RPBE run on Rh/Rh(111), single adatom at a B-type step with alternating Rh and In edge atoms (remark: the same calculation in r2SCAN+rVV10 missed its lab check on barriers; the adatom is metastable, as it's lower once it enters or rearranges the surface; the added element's arrangement is assumed) finished: Ehrlich-Schwoebel barrier by exchange (descent saddle less terrace saddle) = 0.038 eV